Computed values

atomic H adsorbed on hydroxylated bixbyite In2O3(111), with 3.4 bridging OH per nm², surface coverage 0.56 /nm² / r²SCAN+rVV10 (remark: a self-trapped state could be lower; the gap nearly closes, so it's sensitive to the cell and method) / net Bader charge on the adsorbate: 0.57 e / vacuum level shift on adsorption: -0.36 eV / magnitude of the adsorbate's Hirshfeld spin moment: 0.00 μB
CH4 adsorbed on bare Cu(111), coverage 1.14 per nm², intact / r²SCAN+rVV10 / net Bader charge on the adsorbate: -0.02 e / work function change on adsorption: -0.16 eV
CHF3 adsorbed on amorphous Si3N4 with 4.3 NH2 and 4.3 NH per nm², 0.86 intact molecules per nm² / r²SCAN+rVV10 (remark: one small patch, and a learned potential made the glass; the surface is metastable, as it has a lower form) / net Bader charge on the adsorbate: -0.05 e / vacuum level shift on adsorption: 0.45 eV
cyclo[CH(Si)CHCHCHCH] adsorbed on Si-terminated ZrSi2(021) (axes c < a < b) / rev-vdW-DF2 / net Bader charge on the adsorbate: -0.18 e / work function change on adsorption (one adsorbate per 0.92 nm²): -0.53 eV / highest harmonic wavenumber of the adsorbate: 3138 cm-1
CH2C(CH)CH/MoSi2(10-11) (hexagonal phase, Si termination) / rev-vdW-DF2 / net Bader charge on the adsorbate: -2.29 e / work function change on adsorption (one adsorbate per 1.07 nm²): -0.40 eV / highest harmonic wavenumber of the adsorbate: 3039 cm-1
dicobalt hexacarbonyl tert-butylacetylene adsorbed on Ge(100)-(2×1), with one H on each dimer atom, 0.78 intact molecules per nm² / r²SCAN+rVV10 / net Bader charge on the adsorbate: -0.05 e / vacuum level shift on adsorption: -0.58 eV
CH3NCH adsorbed on Si-terminated CoSi2(111) precovered with 13.5 Si per nm², 1.12 nm² cell / rev-vdW-DF2 (remark: the surface itself rearranges) / net Bader charge on the adsorbate: -1.80 e / work function change on adsorption: -0.26 eV / highest harmonic wavenumber of the adsorbate: 3016 cm-1
SiHBr2 adsorbed on C49 TiSi2(021) with Si termination (a < c < b setting) / rev-vdW-DF2 / net Bader charge on the adsorbate: -0.38 e / work function change on adsorption (one adsorbate per 1.36 nm²): -0.01 eV / highest harmonic wavenumber of the adsorbate: 1703 cm-1
CHCHC adsorbed on Ir(211) / rev-vdW-DF2 / net Bader charge on the adsorbate: -0.50 e / work function change on adsorption (one adsorbate per 1.09 nm²): -0.38 eV / highest harmonic wavenumber of the adsorbate: 3033 cm-1
Rh(EtCp) adsorbed on Rh(111) / rev-vdW-DF2 / net Bader charge on the adsorbate: 0.26 e / work function change on adsorption (one adsorbate per 1.01 nm²): -1.16 eV / highest harmonic wavenumber of the adsorbate: 3154 cm-1
Ti(CH3CH(CH3)OH)(CH3CH(CH3)O)2N adsorbed on N/Ti-terminated TiN(100) / rev-vdW-DF2 / net Bader charge on the adsorbate: -0.81 e / work function change on adsorption (one adsorbate per 1.34 nm²): -0.43 eV / highest harmonic wavenumber of the adsorbate: 3281 cm-1
HNMe2 adsorbed on Si(100)-(2×1), with one F on each dimer atom, 0.85 intact molecules per nm² / r²SCAN+rVV10 / net Bader charge on the adsorbate: 0.07 e / vacuum level shift on adsorption: -0.76 eV
hexafluorobutadiene adsorbed on fluorinated β-Ga2O3(010), with 2.9 terminal F and 8.7 bridging F per nm², 0.73 intact molecules per nm² / r²SCAN+rVV10 (remark: the surface is metastable, as it has a lower form) / net Bader charge on the adsorbate: 0.04 e / vacuum level shift on adsorption: -0.75 eV
CH3C(CH3)N on Ni(111) / rev-vdW-DF2 / net Bader charge on the adsorbate: -0.45 e / work function change on adsorption (one adsorbate per 0.85 nm²): -1.02 eV / highest harmonic wavenumber of the adsorbate: 3009 cm-1
CH3N(CH)CH2/δ-Ni2Si(100) (Ni-terminated, axes b < a < c) / rev-vdW-DF2 / net Bader charge on the adsorbate: -0.16 e / work function change on adsorption (one adsorbate per 1.05 nm²): -0.89 eV / highest harmonic wavenumber of the adsorbate: 3058 cm-1
CH3N(C)CH2CH2N(CH2)CH3 on the mixed aluminum/cobalt-terminated CoAl (110) surface / rev-vdW-DF2 / net Bader charge on the adsorbate: -1.15 e / work function change on adsorption (one adsorbate per 0.91 nm²): -1.71 eV / highest harmonic wavenumber of the adsorbate: 3032 cm-1
acetic acid adsorbed on amorphous SiO2 with 4.1 F per nm², 0.69 intact molecules per nm² / r²SCAN+rVV10 (remark: one small patch, and a learned potential made the glass; the surface is metastable, as it has a lower form) / net Bader charge on the adsorbate: 0.00 e / vacuum level shift on adsorption: -0.16 eV
CF3 adsorbed on bare α-Al2O3(0001), coverage 0.73 per nm², intact / r²SCAN+rVV10 / net Bader charge on the adsorbate: -0.02 e / vacuum level shift on adsorption: -0.38 eV / magnitude of the adsorbate's Hirshfeld spin moment: 0.99 μB
In(CH3)3/Mo(110) (clean surface), 0.89 intact molecules per nm² / r²SCAN+rVV10 (remark: partly dissociated, with a bond stretched by over 18%; at best metastable, as a reacted form is lower in r2SCAN+rVV10) / net Bader charge on the adsorbate: -0.42 e / work function change on adsorption: -0.25 eV
CH3O adsorbed on the Si-terminated (112) surface of tetragonal WSi2 / rev-vdW-DF2 / net Bader charge on the adsorbate: -0.81 e / work function change on adsorption (one adsorbate per 1.24 nm²): -0.17 eV / highest harmonic wavenumber of the adsorbate: 3019 cm-1
Cl atom adsorbed on the clean Ru(10-10) surface, surface coverage 1.09 /nm² / r²SCAN+rVV10 / net Bader charge on the adsorbate: -0.48 e / work function change on adsorption: 0.20 eV / magnitude of the adsorbate's Hirshfeld spin moment: 0.00 μB
CCCCC surface species on a TaSi2(10-12) slab with silicon termination / rev-vdW-DF2 / net Bader charge on the adsorbate: -4.43 e / work function change on adsorption (one adsorbate per 1.53 nm²): -0.04 eV / highest harmonic wavenumber of the adsorbate: 1355 cm-1
Mo(CO)6/θ-TaN(0001), bare Ta termination, 1.12 intact molecules per nm² / r²SCAN+rVV10 (remark: the program warned about an electronic state; partly dissociated, with a bond stretched by over 18%; the surface is metastable, as it has a lower form; at best metastable, as a reacted form is lower in r2SCAN+rVV10) / net Bader charge on the adsorbate: -5.81 e / work function change on adsorption: -0.27 eV
AlHI adsorbed on Al-terminated RuAl(100) / rev-vdW-DF2 / net Bader charge on the adsorbate: -1.02 e / work function change on adsorption (one adsorbate per 1.07 nm²): 0.63 eV / highest harmonic wavenumber of the adsorbate: 1306 cm-1
MgCp2 adsorbed on bare amorphous InGaZnO4, 0.86 intact molecules per nm² / r²SCAN+rVV10 (remark: partly dissociated, with a bond stretched by over 18%; one small patch, and a learned potential made the glass; at best metastable, as a reacted form is lower in r2SCAN+rVV10) / net Bader charge on the adsorbate: 0.50 e / vacuum level shift on adsorption: -0.55 eV
CH3CH surface species on a NbSi2(10-12) slab with silicon termination / rev-vdW-DF2 / net Bader charge on the adsorbate: -1.29 e / work function change on adsorption (one adsorbate per 1.53 nm²): -0.24 eV / highest harmonic wavenumber of the adsorbate: 3008 cm-1
SiH4 on the bare InP(110) surface, 0.68 intact molecules per nm² / r²SCAN+rVV10 / net Bader charge on the adsorbate: 0.00 e / vacuum level shift on adsorption: -0.19 eV
Ti(CH3NCH2) surface species on an Al3Ti(110) slab with aluminum termination / rev-vdW-DF2 / net Bader charge on the adsorbate: -0.58 e / work function change on adsorption (one adsorbate per 1.4 nm²): -0.45 eV / highest harmonic wavenumber of the adsorbate: 2988 cm-1
CHNH/PtSi(011), Si-terminated, axes b < a < c / rev-vdW-DF2 / net Bader charge on the adsorbate: -1.23 e / work function change on adsorption (one adsorbate per 1.58 nm²): -0.40 eV / highest harmonic wavenumber of the adsorbate: 3439 cm-1
WF6 adsorbed on hydroxylated wurtzite ZnO(10-10), with 3.0 terminal OH, 3.0 bridging OH and 3.0 H2O per nm², 0.75 intact molecules per nm² / r²SCAN+rVV10 (remark: a bond of the surface opens) / net Bader charge on the adsorbate: -0.67 e / vacuum level shift on adsorption: 1.31 eV
CCCC on the mixed aluminum/rhodium-terminated RhAl (110) surface / rev-vdW-DF2 / net Bader charge on the adsorbate: -1.68 e / work function change on adsorption (one adsorbate per 1.01 nm²): 0.03 eV / highest harmonic wavenumber of the adsorbate: 1756 cm-1
pyridine adsorbed on hydroxylated monoclinic ZrO2(-111), with 4.5 bridging OH per nm², 0.75 intact molecules per nm² / r²SCAN+rVV10 / net Bader charge on the adsorbate: 0.03 e / vacuum level shift on adsorption: -0.73 eV